First-principles data

* diphosphorus triselenide (C2/m): r2SCAN+D4 formation energy 0.02 eV atom⁻¹
* Sc2AlInN4 (Cmmm): revPBE formation energy -0.91 eV atom⁻¹